Mg₂CaBN₃ (P6₃/mmc), (0001) in-plane biaxial strain of -0.5% by PBEsol (remark: without LO-TO splitting) => top zone-centre optical mode 1726 cm^-1
InGaSSe (C2/m) by r2SCAN+rVV10 => electron effective mass m* 0.28 m_0
TaPt (P4/nmm), (100) in-plane biaxial strain of -1.5% by r2SCAN => lowest zone-center optical phonon frequency (negative if imaginary) 113.3 cm^-1
Ni2GeO4 (Fd-3m), +1% biaxial strain in the (001) plane by PBEsol => atomic volume 9.9 A^3/atom
Ba₃P₂O₂S₆ (P-3m1) by MACE-MPA-0+D3(BJ) (machine-learned potential) => bulk modulus K 37 GPa
IrAlS (Pmn2₁), in the IrGaS lattice by r2SCAN => calculated lowest direct bandgap 1.071 eV
BaVN₂ (P4/nmm) by HSE06 => near-Fermi-level density of states (DOS, window half-width ≈ 0.2 eV) 0.526 states/eV per atom
V₃Cr₇W₂ (Immm) by LDA (remark: doubtful: it includes the strain energy of another functional's geometry) => energy relative to the composition-weighted average of VW₃ and VCr₃ in their Fm-3m forms 23.86 meV/atom
LuInOSe2 (P4/nmm) by r2SCAN => electron effective mass m* 0.17 m_0
CaMgAu2 (C2/m) by HSE06 => atomic volume 22.5 A^3/atom
La₂Al₂Se₃S (Cm) by PET-OMat-S+D3(BJ) (machine-learned potential) => Voigt–Reuss–Hill shear modulus 37.36 GPa, E_VRH 93.72 GPa, highest zone-center phonon frequency of the computed cell 332.6 cm^-1, energy relative to the composition-weighted average of LaAlSe₂ and LaAlS₂ in their Pm forms 18.44 meV/atom, Poisson's ratio (Hill) 0.254, speed of sound (longitudinal, polycrystalline) 4.617 km s⁻¹
Pd₂Au (Immm) by r2SCAN => electron-phonon coupling constant λ 0.279, electronic mean free path at T = 300 K 14.47 nm
RuPb₄P₄ (P1) by MACE-MPA-0 (machine-learned potential) (remark: without LO-TO splitting) => top zone-centre optical mode 309 cm^-1
CsRbCd₂P₂ (P4mm), (001) in-plane biaxial strain of -0.8% by mTASK => calculated lowest direct bandgap 1.504 eV
Co3ZnAl2 (P4/mmm) by r2SCAN => ρ 7.263 g/cm3, mean nearest-neighbor separation 2.434 angstrom, unit cell dimension a 2.825 angstrom, lattice parameter c 8.485 angstrom, ⟨d⟩ from the Zn site to its 8 NNs 2.467 angstrom
MgZnZrTiN₄ (P2/m) by PET-MAD-S 1.6 (machine-learned potential) => Voigt–Reuss–Hill shear modulus 122.7 GPa, E_VRH 302.8 GPa, highest zone-center phonon frequency of the computed cell 682.0 cm^-1, Poisson's ratio (Hill) 0.234, speed of sound (longitudinal, polycrystalline) 7.961 km s⁻¹, isotropic aggregate V_S 4.692 km s⁻¹
Ba₂Ag₂S₂Se (C2/m), (001) in-plane biaxial strain of -1.5% by HSE06 => lowest zone-center optical phonon frequency (negative if imaginary) 47.61 cm^-1
InAl₃N₄ (Pm), (010) in-plane biaxial strain of +2% by PBEsol => atomic volume 11.9 A^3/atom
Sb₂PS₂ (C2/m) by HSE06+D3(BJ) => electron effective mass m* 0.16 m_0
BaPtInSn₂ (Imm2), (001) in-plane biaxial strain of +0.8% by SG4 => near-Fermi-level density of states (DOS, window half-width ≈ 0.2 eV) 0.401 states/eV per atom, E_strained − E_unstrained 0.883 meV/atom, ⟨σ_∥⟩ (tension positive) 0.726 GPa
Rb2ZrCl2Br4 (C2/m) by r2SCAN => calculated energy band gap 3.26 eV
Rb₂PdCdHgCl₈ (Cm) by PET-OMat-S (machine-learned potential) => highest zone-center phonon frequency of the computed cell 331.0 cm^-1
Hf₂TiS₆ (P-3m1), (0001) in-plane biaxial strain of -1% by PBEsol+DMFT => highest long-lived on-site d-electron moment in the paramagnetic (PM) phase 0.040 Bohr magnetons, largest instantaneous d-shell magnetic moment 1.425 Bohr magnetons
In₄O₄I₃Br (Cm) by r2SCAN+D3(BJ)-ATM => enthalpy of formation -1.40 eV per atom